DFT results

[r²SCAN] Cl2O6Sr (Fdd2, no. 43): shortest Cl–O distance = 1.47 Å, shortest Sr–O distance = 2.57 Å
[r²SCAN] AlGa8In2 (P4/mmm, no. 123): shortest Ga–Al distance = 2.68 Å, nearest-neighbour spacing d(Ga–Ga) = 2.75 Å, shortest In–Ga distance = 3.00 Å
[r²SCAN] Ba4Ga5 (P6_3/mmc, no. 194): nearest-neighbour spacing d(Ga–Ga) = 2.68 Å, shortest Ba–Ga distance = 3.47 Å
[r²SCAN] CoIrScSn (F-43m, no. 216): shortest Co–Sn distance = 2.75 Å, shortest Sc–Co distance = 2.75 Å, shortest Sc–Ir distance = 2.75 Å
[r²SCAN] RhSc4Zr (C2/m, no. 12): shortest Sc–Rh distance = 2.66 Å, shortest Sc–Zr distance = 3.11 Å
[r2SCAN+U+rVV10] BiBr6Cr (C2, no. 5): shortest Cr–Br distance = 2.52 Å, shortest Bi–Br distance = 2.85 Å
[r2SCAN+rVV10] La3NSe2 (C2/c, no. 15): shortest La–N distance = 2.61 Å, shortest La–Se distance = 3.00 Å
[r2SCAN+rVV10] Y4Bi3Se (Cmmm): shortest Y–Se distance = 3.03 Å, shortest Y–Bi distance = 3.08 Å
[r2SCAN+rVV10] Na2Pu2S6U (C2/m, no. 12): shortest U–S distance = 2.71 Å, shortest Pu–S distance = 2.78 Å, shortest Na–S distance = 2.91 Å
[r2SCAN+rVV10] Bi4Ga2In5 (P-1, no. 2): nearest-neighbour spacing d(Ga–Ga) = 2.59 Å, shortest Ga–Bi distance = 2.87 Å, shortest In–Ga distance = 3.02 Å, nearest-neighbour spacing d(In–In) = 3.03 Å
[r²SCAN] AlF3 (Im-3, no. 204): shortest Al–F distance = 1.80 Å
[r²SCAN] TaV2Sb (Ama2): nearest-neighbour spacing d(V–V) = 2.51 Å, shortest Ta–V distance = 2.52 Å, shortest V–Sb distance = 2.77 Å
[r²SCAN] CrPdSe4 (Imma, no. 74): shortest Cr–Se distance = 2.50 Å, shortest Pd–Se distance = 2.51 Å
[r²SCAN] Ag3Sc6Zn (P2_1/m, no. 11): shortest Sc–Ag distance = 2.76 Å, shortest Sc–Zn distance = 2.76 Å
[r²SCAN] SrRhPt2Ga4 (R-3m): shortest Pt–Ga distance = 2.59 Å, shortest Rh–Ga distance = 2.62 Å, shortest Sr–Ga distance = 3.20 Å
[r²SCAN] CoFe2 (Cmcm, no. 63): shortest Fe–Co distance = 2.45 Å